Relaxed structures from a DFT study of interstitial H at the coincidence interface of Al3Sc(111) with N-terminated wurtzite AlN(000-1)

They can include metastable forms and reference structures, such as a clean host or a free molecule. Learned potentials proposed many of the starting structures, and made any amorphous part.

A slab (Al133HN52Sc27, net moment 6.4 μB), relaxed in r2SCAN with the first 42 atoms held:
213
Lattice="11.5584 0 0 -5.7792 10.0099 0 0 0 37.7" pbc="T T F"
N 8.093 0.797 13.529
N -0.288 1.554 13.53
Al 9.463 2.091 13.466
N 9.018 3.924 13.533
N 5.02 0.044 13.587
N 2.839 2.342 13.647
N 5.932 3.157 13.574
N 0.586 4.606 13.583
N 3.678 5.422 13.57
N 6.767 6.238 13.65
N -1.651 6.96 13.588
N 1.432 7.695 13.643
N 4.521 8.515 13.576
N -3.883 9.276 13.588
Al 3.24 0.523 14.183
Al 6.345 1.363 14.18
Al 1.031 2.829 14.208
Al 4.173 3.673 14.19
Al 7.252 4.425 14.202
Al -1.172 5.153 14.186
Al 1.919 5.875 14.188
Al 4.947 6.727 14.184
Al -3.413 7.491 14.183
Al -0.34 8.261 14.179
Al 2.761 9.023 14.195
Al 5.872 9.765 14.184
Al -2.12 7.066 16.731
Al -3.563 9.593 16.725
Al -0.656 9.577 16.728
Al 6.552 2.018 16.8
Al 0.74 2.106 16.828
Sc 3.612 2.074 16.824
Al 5.075 4.538 16.765
Al 7.989 4.525 16.83
Al -0.712 4.599 16.801
Al 2.209 4.629 16.763
Sc 6.587 7.032 16.822
Sc 0.801 7.121 16.827
Al 3.72 7.064 16.758
Al 2.271 9.589 16.826
Al 5.16 9.605 16.795
Sc 9.444 2.069 16.915
N 3.24 0.551 6.542
N 4.124 3.631 6.534
N 1.892 5.927 6.54
N 5.008 6.716 6.501
N -3.433 7.481 6.542
N -0.328 8.248 6.52
N 6.351 1.312 6.553
N 0.998 2.846 6.59
N 7.237 4.399 6.554
N -1.214 5.17 6.566
N 2.786 9.017 6.56
N 5.895 9.795 6.615
Al 5.07 0.016 6.836
N 9.461 2.089 6.814
Al 0.519 4.604 6.849
Al -1.601 6.952 6.843
Al 4.616 8.488 6.845
Al 8.087 0.833 6.873
Al -0.296 1.562 6.859
Al 2.733 2.362 6.863
Al 5.918 3.054 6.857
Al 9.06 3.909 6.875
Al 3.721 5.473 6.853
Al 6.728 6.217 6.851
Al 1.394 7.744 6.859
Al -3.929 9.295 6.878
N 4.981 0.037 8.81
Al 9.452 2.083 8.833
N 2.843 2.329 8.798
N 5.895 3.166 8.797
N 0.59 4.684 8.816
N 3.657 5.402 8.799
N 6.806 6.215 8.793
N -1.682 6.985 8.814
N 1.465 7.715 8.797
N 4.523 8.494 8.816
N -3.842 9.263 8.815
N 8.104 0.757 8.889
N 8.976 3.917 8.889
N -0.307 1.581 8.966
Al 6.319 1.326 9.183
Al 1.042 2.874 9.185
Al -1.202 5.192 9.195
Al 5 6.709 9.203
Al -0.334 8.254 9.205
Al 5.893 9.766 9.172
Al 3.244 0.541 9.295
Al 4.125 3.63 9.287
Al 7.218 4.434 9.29
Al 1.899 5.936 9.291
Al -3.424 7.479 9.295
Al 2.779 8.988 9.296
N 6.309 1.343 11.149
N 3.227 0.55 11.217
N 1.07 2.87 11.162
N 4.128 3.632 11.203
N 7.208 4.443 11.202
N -1.182 5.19 11.159
N 1.904 5.939 11.21
N 5.007 6.704 11.169
N -3.436 7.474 11.218
N -0.317 8.253 11.18
N 2.762 8.981 11.209
N 5.908 9.738 11.151
Al 8.073 0.78 11.543
Al -0.274 1.557 11.459
N 9.448 2.096 11.456
Al 5.014 0.04 11.64
Al 9.009 3.947 11.551
Al 0.578 4.636 11.643
Al -1.644 6.965 11.643
Al 4.556 8.501 11.639
Al 2.809 2.349 11.678
Al 5.908 3.131 11.656
Al 3.682 5.429 11.652
Al 6.768 6.224 11.681
Al 1.436 7.714 11.678
Al -3.891 9.273 11.657
Sc 0.805 0.429 19.224
Al 3.675 0.388 19.169
Sc 6.567 0.367 19.219
Al 9.471 0.384 19.202
Al -0.662 2.932 19.205
Al 2.207 2.933 19.17
Al 5.118 2.894 19.151
Al 7.976 2.897 19.204
Sc -2.148 5.419 19.225
Al 0.766 5.408 19.15
Sc 3.67 5.409 19.224
Al 6.543 5.382 19.172
Al -3.547 7.926 19.171
Al -0.684 7.912 19.168
Al 2.255 7.909 19.17
Al 5.121 7.924 19.15
Al 5.112 1.233 21.549
Sc 0.781 3.752 21.549
Al -0.653 1.238 21.57
Al 2.224 1.241 21.559
Al 8.005 1.232 21.565
Al -2.115 3.747 21.57
Al 3.666 3.743 21.556
Sc 6.547 3.733 21.554
Al -3.561 6.241 21.566
Al -0.671 6.244 21.553
Al 2.233 6.241 21.556
Al 5.117 6.239 21.563
Al -4.994 8.749 21.563
Sc -2.107 8.744 21.554
Al 0.784 8.739 21.551
Sc 3.677 8.739 21.55
Al 0.78 2.069 23.923
Sc 3.672 2.071 23.917
Al 6.564 2.082 23.93
Sc 9.452 2.073 23.935
Al -0.666 4.572 23.929
Al 2.231 4.577 23.916
Al 5.114 4.576 23.918
Al 8.003 4.571 23.929
Al -2.113 7.072 23.923
Sc 0.783 7.079 23.91
Al 3.678 7.071 23.912
Sc 6.562 7.074 23.946
Al -3.558 9.578 23.92
Al -0.662 9.582 23.916
Al 2.231 9.582 23.922
Al 5.121 9.582 23.922
Sc 6.571 0.417 26.248
Sc 0.773 0.404 26.296
Al 3.665 0.38 26.276
Al 9.456 0.418 26.31
Al -0.684 2.899 26.315
Al 2.238 2.894 26.279
Al 5.128 2.923 26.281
Al 8.003 2.913 26.324
Sc -2.106 5.398 26.287
Al 0.789 5.418 26.265
Sc 3.677 5.411 26.288
Al 6.568 5.375 26.31
Al -3.538 7.908 26.317
Al -0.677 7.915 26.274
Al 2.237 7.915 26.26
Al 5.119 7.914 26.303
Al 5.02 1.297 28.496
Al 0.791 8.653 28.487
Sc 0.817 3.746 28.579
Al -0.63 6.249 28.611
Sc 3.652 8.744 28.639
Al 2.215 1.222 28.666
Al 8.122 1.319 28.691
Al 3.674 3.776 28.693
Al -3.554 6.208 28.658
Al 2.247 6.24 28.673
Al 5.109 6.217 28.691
Al -4.981 8.743 28.671
Al -0.665 1.243 28.826
Al -2.066 3.746 28.807
Sc 6.544 3.711 28.775
Sc -2.062 8.757 28.76
Al 6.372 0.305 30.527
Al -2.108 6.642 30.931
Sc 0.768 7.208 30.943
Al 5.22 9.512 30.94
Sc 3.787 2.008 30.956
Al 3.698 7.015 31.016
Sc 6.603 6.998 31.006
Al 0.809 2.086 31.075
Al -0.435 4.522 31.101
Al 2.254 4.593 31.085
Al 4.933 4.646 31.123
Al -3.708 9.652 31.136
H -0.432 3.024 32.039

A slab (Al133HN52Sc27, net moment 5.4 μB), relaxed in r2SCAN with the first 42 atoms held:
213
Lattice="11.5584 0 0 -5.7792 10.0099 0 0 0 37.7" pbc="T T F"
N 8.093 0.797 13.529
N -0.288 1.554 13.53
Al 9.463 2.091 13.466
N 9.018 3.924 13.533
N 5.02 0.044 13.587
N 2.839 2.342 13.647
N 5.932 3.157 13.574
N 0.586 4.606 13.583
N 3.678 5.422 13.57
N 6.767 6.238 13.65
N -1.651 6.96 13.588
N 1.432 7.695 13.643
N 4.521 8.515 13.576
N -3.883 9.276 13.588
Al 3.24 0.523 14.183
Al 6.345 1.363 14.18
Al 1.031 2.829 14.208
Al 4.173 3.673 14.19
Al 7.252 4.425 14.202
Al -1.172 5.153 14.186
Al 1.919 5.875 14.188
Al 4.947 6.727 14.184
Al -3.413 7.491 14.183
Al -0.34 8.261 14.179
Al 2.761 9.023 14.195
Al 5.872 9.765 14.184
Al -2.12 7.066 16.731
Al -3.563 9.593 16.725
Al -0.656 9.577 16.728
Al 6.552 2.018 16.8
Al 0.74 2.106 16.828
Sc 3.612 2.074 16.824
Al 5.075 4.538 16.765
Al 7.989 4.525 16.83
Al -0.712 4.599 16.801
Al 2.209 4.629 16.763
Sc 6.587 7.032 16.822
Sc 0.801 7.121 16.827
Al 3.72 7.064 16.758
Al 2.271 9.589 16.826
Al 5.16 9.605 16.795
Sc 9.444 2.069 16.915
H 2.779 9.036 5.316
N 2.783 9.019 6.341
N 3.236 0.549 6.542
N 6.352 1.306 6.55
N 4.125 3.629 6.534
N 1.894 5.931 6.538
N 5.003 6.72 6.5
N -3.433 7.481 6.542
N -0.324 8.248 6.521
N 0.997 2.847 6.59
N 7.235 4.399 6.553
N -1.215 5.169 6.563
N 5.887 9.794 6.612
Al 5.066 0.014 6.837
N 9.459 2.084 6.808
Al 0.519 4.607 6.849
Al -1.599 6.953 6.843
Al 4.6 8.492 6.85
Al 8.088 0.817 6.873
Al -0.297 1.563 6.859
Al 2.732 2.362 6.864
Al 5.918 3.048 6.857
Al 9.059 3.906 6.873
Al 3.721 5.471 6.854
Al 6.724 6.218 6.851
Al 1.405 7.756 6.852
Al -3.935 9.294 6.878
N 4.98 0.036 8.81
Al 9.447 2.076 8.827
N 2.842 2.328 8.799
N 5.896 3.163 8.797
N 0.59 4.687 8.815
N 3.657 5.402 8.8
N 6.804 6.216 8.792
N -1.68 6.984 8.814
N 1.476 7.724 8.78
N 4.513 8.496 8.804
N -3.846 9.262 8.814
N 8.103 0.742 8.867
N 8.975 3.913 8.886
N -0.31 1.58 8.965
Al 6.323 1.321 9.18
Al 1.04 2.875 9.183
Al -1.203 5.19 9.194
Al 4.998 6.715 9.202
Al -0.328 8.252 9.198
Al 5.887 9.763 9.172
Al 3.242 0.54 9.295
Al 4.126 3.629 9.287
Al 7.217 4.433 9.288
Al 1.899 5.942 9.287
Al -3.424 7.479 9.294
Al 2.78 8.987 9.316
N 6.311 1.342 11.147
N 3.226 0.55 11.217
N 1.069 2.87 11.161
N 4.128 3.632 11.203
N 7.208 4.442 11.201
N -1.183 5.189 11.158
N 1.904 5.942 11.207
N 5.006 6.705 11.169
N -3.436 7.474 11.217
N -0.316 8.252 11.177
N 2.762 8.982 11.217
N 5.907 9.738 11.15
Al -0.275 1.557 11.457
N 9.446 2.095 11.456
Al 5.015 0.039 11.637
Al 8.072 0.781 11.552
Al 9.008 3.947 11.551
Al 0.578 4.636 11.641
Al -1.644 6.965 11.641
Al 4.558 8.501 11.643
Al 2.808 2.349 11.677
Al 5.908 3.13 11.655
Al 3.681 5.429 11.65
Al 6.768 6.224 11.68
Al 1.434 7.713 11.682
Al -3.892 9.273 11.656
Sc 0.805 0.429 19.223
Al 3.675 0.388 19.168
Sc 6.567 0.367 19.219
Al 9.471 0.384 19.203
Al -0.662 2.932 19.206
Al 2.207 2.933 19.171
Al 5.119 2.895 19.151
Al 7.976 2.897 19.205
Sc -2.148 5.419 19.225
Al 0.766 5.408 19.151
Sc 3.67 5.41 19.225
Al 6.543 5.381 19.172
Al -3.547 7.926 19.17
Al -0.683 7.912 19.167
Al 2.255 7.909 19.17
Al 5.121 7.923 19.151
Al 5.113 1.232 21.55
Sc -2.107 8.744 21.55
Al -0.654 1.238 21.568
Al 2.225 1.242 21.558
Al 8.005 1.233 21.564
Al -2.115 3.748 21.57
Al 3.666 3.745 21.557
Sc 6.547 3.733 21.557
Sc 0.782 3.752 21.55
Al -3.56 6.241 21.564
Al -0.671 6.244 21.554
Al 2.234 6.241 21.557
Al 5.117 6.24 21.564
Al -4.994 8.748 21.56
Al 0.784 8.74 21.552
Sc 3.677 8.739 21.552
Al 0.779 2.071 23.921
Sc 3.671 2.074 23.916
Al 6.564 2.081 23.932
Sc 9.452 2.074 23.934
Al -0.665 4.571 23.931
Al 2.229 4.577 23.922
Al 5.114 4.578 23.923
Al 8.003 4.572 23.93
Al -2.111 7.071 23.918
Sc 0.784 7.077 23.912
Al 3.679 7.07 23.916
Sc 6.563 7.073 23.943
Al -3.558 9.578 23.91
Al -0.66 9.583 23.913
Al 2.23 9.583 23.923
Al 5.12 9.58 23.919
Sc 0.78 0.395 26.278
Al 3.665 0.386 26.255
Sc 6.569 0.419 26.254
Al 9.462 0.417 26.311
Al -0.681 2.895 26.318
Al 2.234 2.894 26.289
Al 5.125 2.93 26.283
Al 8.002 2.917 26.326
Sc -2.106 5.403 26.288
Al 0.786 5.419 26.278
Sc 3.675 5.414 26.298
Al 6.568 5.382 26.317
Al -3.541 7.906 26.308
Al -0.671 7.915 26.257
Al 2.243 7.915 26.265
Al 5.121 7.911 26.305
Al 4.997 1.309 28.487
Al 0.79 8.654 28.481
Sc 0.794 3.745 28.6
Al -0.645 6.255 28.639
Al 2.193 1.215 28.687
Al 8.141 1.334 28.685
Al 3.661 3.787 28.709
Al -3.54 6.205 28.681
Al 2.246 6.241 28.684
Al 5.109 6.225 28.693
Al -4.976 8.747 28.669
Sc 3.659 8.747 28.655
Sc -2.056 8.77 28.684
Al -0.66 1.233 28.786
Al -2.08 3.737 28.8
Sc 6.536 3.712 28.788
Al 6.391 0.341 30.502
Sc 3.807 2 30.959
Al -0.469 4.675 31.026
Al -2.127 6.825 30.953
Al 3.698 7.026 31.029
Sc 6.578 6.995 31.009
Sc 0.782 7.275 30.951
Al 5.253 9.57 30.977
Al 0.846 2.033 31.054
Al 4.909 4.648 31.139
Al -3.651 9.584 31.084
Al 2.224 4.59 31.156

A slab (Al133HN52Sc27, net moment 6.4 μB), relaxed in r2SCAN with the first 42 atoms held:
213
Lattice="11.5584 0 0 -5.7792 10.0099 0 0 0 37.7" pbc="T T F"
N 8.093 0.797 13.529
N -0.288 1.554 13.53
Al 9.463 2.091 13.466
N 9.018 3.924 13.533
N 5.02 0.044 13.587
N 2.839 2.342 13.647
N 5.932 3.157 13.574
N 0.586 4.606 13.583
N 3.678 5.422 13.57
N 6.767 6.238 13.65
N -1.651 6.96 13.588
N 1.432 7.695 13.643
N 4.521 8.515 13.576
N -3.883 9.276 13.588
Al 3.24 0.523 14.183
Al 6.345 1.363 14.18
Al 1.031 2.829 14.208
Al 4.173 3.673 14.19
Al 7.252 4.425 14.202
Al -1.172 5.153 14.186
Al 1.919 5.875 14.188
Al 4.947 6.727 14.184
Al -3.413 7.491 14.183
Al -0.34 8.261 14.179
Al 2.761 9.023 14.195
Al 5.872 9.765 14.184
Al -2.12 7.066 16.731
Al -3.563 9.593 16.725
Al -0.656 9.577 16.728
Al 6.552 2.018 16.8
Al 0.74 2.106 16.828
Sc 3.612 2.074 16.824
Al 5.075 4.538 16.765
Al 7.989 4.525 16.83
Al -0.712 4.599 16.801
Al 2.209 4.629 16.763
Sc 6.587 7.032 16.822
Sc 0.801 7.121 16.827
Al 3.72 7.064 16.758
Al 2.271 9.589 16.826
Al 5.16 9.605 16.795
Sc 9.444 2.069 16.915
N 3.24 0.55 6.541
N 4.124 3.631 6.534
N 1.892 5.927 6.54
N 5.008 6.716 6.501
N -3.433 7.481 6.542
N -0.328 8.248 6.52
N 6.351 1.312 6.553
N 0.997 2.845 6.59
N 7.237 4.399 6.554
N -1.214 5.17 6.566
N 2.786 9.017 6.559
N 5.895 9.795 6.616
Al 5.07 0.016 6.835
N 9.461 2.089 6.814
Al 0.518 4.604 6.849
Al -1.601 6.952 6.842
Al 4.616 8.488 6.845
Al 8.087 0.833 6.873
Al -0.296 1.562 6.86
Al 2.733 2.362 6.863
Al 5.918 3.053 6.857
Al 9.06 3.909 6.875
Al 3.72 5.473 6.853
Al 6.728 6.217 6.851
Al 1.393 7.744 6.859
Al -3.929 9.295 6.878
N 4.981 0.037 8.81
Al 9.452 2.083 8.832
N 2.843 2.328 8.798
N 5.895 3.166 8.797
N 0.59 4.684 8.816
N 3.657 5.402 8.799
N 6.806 6.215 8.793
N -1.682 6.985 8.814
N 1.465 7.715 8.797
N 4.523 8.494 8.816
N -3.842 9.263 8.815
N 8.104 0.756 8.889
N 8.976 3.917 8.889
N -0.308 1.581 8.966
Al 6.318 1.326 9.183
Al 1.042 2.874 9.185
Al -1.202 5.192 9.195
Al 5 6.709 9.203
Al -0.334 8.254 9.205
Al 5.893 9.766 9.172
Al 3.244 0.541 9.296
Al 4.125 3.63 9.287
Al 7.218 4.434 9.29
Al 1.899 5.936 9.291
Al -3.424 7.479 9.295
Al 2.779 8.988 9.296
N 6.309 1.343 11.149
N 3.227 0.55 11.218
N 1.07 2.87 11.162
N 4.128 3.632 11.203
N 7.208 4.442 11.202
N -1.182 5.19 11.159
N 1.904 5.94 11.21
N 5.007 6.704 11.169
N -3.436 7.475 11.218
N -0.317 8.253 11.179
N 2.762 8.981 11.209
N 5.908 9.738 11.151
Al 8.073 0.78 11.543
Al -0.274 1.557 11.459
N 9.448 2.096 11.456
Al 5.015 0.04 11.64
Al 9.009 3.948 11.551
Al 0.578 4.636 11.643
Al -1.644 6.965 11.643
Al 4.556 8.501 11.639
Al 2.809 2.349 11.678
Al 5.908 3.131 11.656
Al 3.682 5.429 11.652
Al 6.768 6.224 11.681
Al 1.436 7.714 11.678
Al -3.891 9.273 11.657
Sc 0.805 0.429 19.223
Al 3.675 0.388 19.168
Sc 6.567 0.367 19.22
Al 9.471 0.384 19.203
Al -0.662 2.932 19.205
Al 2.207 2.933 19.171
Al 5.12 2.895 19.152
Al 7.976 2.897 19.205
Sc -2.147 5.419 19.224
Al 0.766 5.408 19.151
Sc 3.67 5.409 19.225
Al 6.544 5.382 19.173
Al -3.547 7.925 19.17
Al -0.684 7.912 19.167
Al 2.255 7.909 19.171
Al 5.121 7.923 19.152
Sc 0.782 3.752 21.55
Sc -2.107 8.745 21.548
Al -0.653 1.238 21.569
Al 2.225 1.241 21.558
Al 5.113 1.232 21.551
Al 8.005 1.232 21.567
Al -2.115 3.748 21.57
Al 3.667 3.745 21.559
Sc 6.548 3.732 21.558
Al -3.56 6.241 21.562
Al -0.671 6.245 21.553
Al 2.234 6.242 21.558
Al 5.117 6.239 21.563
Al -4.993 8.747 21.559
Al 0.785 8.741 21.553
Sc 3.677 8.74 21.554
Al 0.78 2.069 23.921
Sc 3.671 2.074 23.918
Al 6.565 2.08 23.936
Sc 9.453 2.073 23.936
Al -0.664 4.572 23.926
Al 2.229 4.575 23.922
Al 5.114 4.577 23.924
Al 8.002 4.57 23.928
Al -2.112 7.071 23.911
Sc 0.786 7.077 23.912
Al 3.679 7.07 23.917
Sc 6.562 7.072 23.942
Al -3.559 9.578 23.91
Al -0.658 9.585 23.913
Al 2.23 9.584 23.927
Al 5.119 9.578 23.926
Al -0.668 7.917 26.249
Sc 0.79 0.393 26.284
Al 3.666 0.393 26.256
Sc 6.566 0.422 26.266
Al 9.464 0.417 26.321
Al -0.683 2.893 26.312
Al 2.235 2.895 26.289
Al 5.123 2.929 26.292
Al 8.002 2.918 26.329
Sc -2.106 5.405 26.278
Al 0.786 5.424 26.273
Sc 3.671 5.41 26.296
Al 6.562 5.383 26.318
Al -3.539 7.903 26.293
Al 2.252 7.921 26.271
Al 5.121 7.907 26.315
Al 4.978 1.316 28.509
Al 0.794 8.654 28.482
Sc 0.78 3.761 28.574
Al -0.651 6.258 28.631
Al -4.975 8.719 28.645
Sc -2.058 8.759 28.64
Al 2.173 1.206 28.733
Al 8.142 1.337 28.692
Al 3.648 3.781 28.725
Al -3.532 6.202 28.678
Al 2.248 6.248 28.684
Al 5.098 6.214 28.695
Sc 3.673 8.75 28.691
Al -0.673 1.256 28.756
Al -2.09 3.741 28.781
Sc 6.534 3.711 28.793
Al 6.394 0.345 30.504
Al -2.123 6.903 30.933
Sc 3.743 1.987 31.01
Al 0.745 2.106 30.998
Al -0.504 4.712 31.002
Al 3.694 7.014 31.043
Sc 6.575 6.999 30.994
Sc 0.782 7.289 30.951
Al 5.342 9.608 31.012
Al 2.198 4.601 31.14
Al 4.905 4.646 31.135
Al -3.557 9.517 31.11
H 3.203 0.405 32.151

A slab (Al133HN52Sc27, net moment 6.4 μB), relaxed in r2SCAN with the first 42 atoms held:
213
Lattice="11.5584 0 0 -5.7792 10.0099 0 0 0 37.7" pbc="T T F"
N 8.093 0.797 13.529
N -0.288 1.554 13.53
Al 9.463 2.091 13.466
N 9.018 3.924 13.533
N 5.02 0.044 13.587
N 2.839 2.342 13.647
N 5.932 3.157 13.574
N 0.586 4.606 13.583
N 3.678 5.422 13.57
N 6.767 6.238 13.65
N -1.651 6.96 13.588
N 1.432 7.695 13.643
N 4.521 8.515 13.576
N -3.883 9.276 13.588
Al 3.24 0.523 14.183
Al 6.345 1.363 14.18
Al 1.031 2.829 14.208
Al 4.173 3.673 14.19
Al 7.252 4.425 14.202
Al -1.172 5.153 14.186
Al 1.919 5.875 14.188
Al 4.947 6.727 14.184
Al -3.413 7.491 14.183
Al -0.34 8.261 14.179
Al 2.761 9.023 14.195
Al 5.872 9.765 14.184
Al -2.12 7.066 16.731
Al -3.563 9.593 16.725
Al -0.656 9.577 16.728
Al 6.552 2.018 16.8
Al 0.74 2.106 16.828
Sc 3.612 2.074 16.824
Al 5.075 4.538 16.765
Al 7.989 4.525 16.83
Al -0.712 4.599 16.801
Al 2.209 4.629 16.763
Sc 6.587 7.032 16.822
Sc 0.801 7.121 16.827
Al 3.72 7.064 16.758
Al 2.271 9.589 16.826
Al 5.16 9.605 16.795
Sc 9.444 2.069 16.915
N 3.24 0.551 6.542
N 4.124 3.632 6.534
N 1.891 5.928 6.54
N 5.007 6.716 6.501
N -3.433 7.481 6.542
N -0.329 8.249 6.52
N 6.351 1.312 6.554
N 0.997 2.846 6.591
N 7.237 4.4 6.554
N -1.214 5.171 6.566
N 2.786 9.017 6.56
N 5.894 9.795 6.616
Al 5.069 0.016 6.836
N 9.461 2.09 6.815
Al 0.518 4.605 6.85
Al -1.602 6.953 6.843
Al 4.615 8.488 6.845
Al 8.087 0.833 6.874
Al -0.296 1.562 6.861
Al 2.733 2.363 6.863
Al 5.917 3.054 6.858
Al 9.059 3.91 6.876
Al 3.72 5.474 6.853
Al 6.728 6.217 6.851
Al 1.393 7.745 6.859
Al -3.929 9.295 6.878
N 4.981 0.037 8.81
Al 9.452 2.083 8.834
N 2.842 2.329 8.798
N 5.895 3.166 8.798
N 0.59 4.684 8.816
N 3.656 5.402 8.8
N 6.805 6.215 8.793
N -1.682 6.986 8.814
N 1.464 7.715 8.797
N 4.523 8.494 8.816
N -3.843 9.263 8.815
N 8.103 0.757 8.889
N 8.975 3.917 8.888
N -0.308 1.581 8.967
Al 6.318 1.327 9.183
Al 1.041 2.875 9.186
Al -1.203 5.192 9.195
Al 5 6.709 9.203
Al -0.335 8.254 9.206
Al 5.893 9.767 9.173
Al 3.243 0.542 9.295
Al 4.125 3.63 9.287
Al 7.218 4.434 9.29
Al 1.899 5.936 9.292
Al -3.425 7.479 9.295
Al 2.778 8.988 9.295
N 6.308 1.343 11.149
N 3.226 0.55 11.217
N 1.07 2.87 11.162
N 4.128 3.632 11.203
N 7.208 4.443 11.202
N -1.182 5.19 11.159
N 1.904 5.94 11.21
N 5.006 6.704 11.169
N -3.436 7.475 11.218
N -0.318 8.253 11.18
N 2.762 8.982 11.209
N 5.908 9.738 11.151
Al 8.073 0.78 11.543
Al -0.274 1.557 11.458
N 9.448 2.096 11.455
Al 5.014 0.041 11.64
Al 9.009 3.948 11.551
Al 0.577 4.636 11.643
Al -1.644 6.965 11.643
Al 4.555 8.501 11.639
Al 2.809 2.349 11.678
Al 5.908 3.131 11.656
Al 3.681 5.429 11.652
Al 6.768 6.224 11.681
Al 1.435 7.715 11.678
Al -3.892 9.273 11.657
Sc 0.806 0.429 19.223
Al 3.676 0.388 19.168
Sc 6.567 0.367 19.22
Al 9.471 0.384 19.203
Al -0.662 2.931 19.206
Al 2.207 2.934 19.171
Al 5.12 2.895 19.151
Al 7.977 2.896 19.205
Sc -2.147 5.419 19.225
Al 0.767 5.409 19.151
Sc 3.67 5.409 19.225
Al 6.544 5.381 19.172
Al -3.546 7.926 19.17
Al -0.682 7.911 19.167
Al 2.255 7.909 19.171
Al 5.121 7.924 19.151
Al -0.653 1.238 21.567
Al 2.226 1.242 21.559
Al 5.115 1.231 21.552
Al 8.006 1.232 21.564
Al -2.115 3.748 21.569
Al 3.667 3.744 21.558
Sc 6.548 3.733 21.556
Sc 0.783 3.752 21.552
Al -3.559 6.241 21.564
Al -0.669 6.245 21.554
Al 2.235 6.242 21.557
Al 5.118 6.24 21.564
Al -4.993 8.748 21.561
Sc -2.106 8.744 21.55
Al 0.785 8.741 21.554
Sc 3.678 8.739 21.552
Al 0.78 2.071 23.921
Sc 3.671 2.074 23.918
Al 6.565 2.078 23.932
Sc 9.452 2.074 23.932
Al -0.662 4.571 23.93
Al 2.231 4.577 23.923
Al 5.114 4.577 23.921
Al 8.004 4.57 23.928
Al -2.109 7.071 23.918
Sc 0.785 7.077 23.914
Al 3.681 7.07 23.915
Sc 6.566 7.073 23.944
Al -3.556 9.579 23.912
Al -0.66 9.583 23.917
Al 2.23 9.584 23.923
Al 5.121 9.58 23.92
Sc 0.783 0.396 26.28
Al 3.666 0.388 26.264
Sc 6.565 0.417 26.262
Al 9.461 0.421 26.312
Al -0.678 2.896 26.312
Al 2.237 2.895 26.29
Al 5.126 2.928 26.287
Al 8.005 2.912 26.325
Sc -2.102 5.402 26.282
Al 0.79 5.42 26.279
Sc 3.678 5.413 26.297
Al 6.571 5.382 26.315
Al -3.534 7.909 26.309
Al -0.669 7.915 26.261
Al 2.246 7.918 26.266
Al 5.123 7.912 26.301
Al 4.982 1.319 28.515
Al 0.795 8.649 28.492
Sc 0.802 3.742 28.602
Al -0.637 6.238 28.646
Al -0.674 1.229 28.741
Al 2.188 1.216 28.704
Al 8.13 1.325 28.685
Al 3.666 3.792 28.712
Al -3.526 6.199 28.674
Al 5.12 6.225 28.695
Al 2.252 6.256 28.666
Al -4.966 8.748 28.67
Sc -2.047 8.758 28.693
Sc 3.663 8.752 28.651
Al -2.073 3.728 28.782
Sc 6.55 3.711 28.767
Al 6.386 0.329 30.518
Al -2.105 6.779 30.948
Al 0.767 2.043 31.041
Sc 3.746 2.048 30.99
Al -0.452 4.622 31.033
Al 3.722 7.034 31.028
Sc 6.607 7.002 31.006
Sc 0.8 7.253 30.956
Al 5.258 9.575 30.976
Al 2.253 4.638 31.121
Al 4.962 4.659 31.093
Al -3.635 9.584 31.075
H 2.182 2.902 31.964
